Computed values

r2SCAN gives Cu5AgZn2 (space group Amm2) a mean Bader charge (Cu) of -0.05 e, a mean Bader charge (Ag) of -0.27 e and a mean Bader charge (Zn) of 0.26 e.
r2SCAN predicts that Fe₂Ru₄GaAl (space group P4/mmm) has a mean Bader charge (Fe) of 0.60 e, a mean Bader charge (Ru) of -0.91 e, a mean Bader charge (Ga) of 0.41 e and a mean Bader charge (Al) of 2.01 e.